With GFN1-xTB (tight binding), we obtain for ordered In0.5Ga0.5N (space group No. 156) (-1% uniaxial deformation along [11-20]) a frequency of the lowest Γ-point optical mode (negative values denote imaginary frequencies) of 78.74 cm⁻¹.
Calculations on α-Ga2O3 (space group R-3c) with PBEsol+D3(BJ) (remark: doubtful: it includes the strain energy of another functional's geometry) yield an energy per atom referenced to the C2/m structure of -6.65 meV per atom.